{"compound": "reaction Ir(EtCp)(cod)* → Ir(cyclo[CCH2CH2CHCHCH2CH2CH])(EtCp)* + H* on Ir(211) precovered with 1.1 (EtCp) per nm²", "system": "1.82 nm² cell, cod: 1,5-cyclooctadiene", "method": "r2SCAN+rVV10//rev-vdW-DF2", "remark": "the same calculation in rev-vdW-DF2 missed its lab check on clean surfaces' barriers; the barrier may be far too high, as the path may not begin at the reactant's lowest pose; the layer rearranges into a higher form than its reference, and a lower one may exist; the search may have missed a lower arrangement of the layer; any barrier to entering the layer is left out", "transition-state level on the energy profile, with the gas-phase reactant as zero [eV]": -3.69}
{"compound": "amorphous SiO2 of ordinary density, built by bond switching", "system": "one Xe atom", "method": "r2SCAN on r2SCAN+rVV10 geometries", "remark": "not checked against measurements; the glass is a bond-switching model", "median lowest-site insertion energy E_ins (5 cells, free-gas reference, negative = bound) [eV]": 0.08}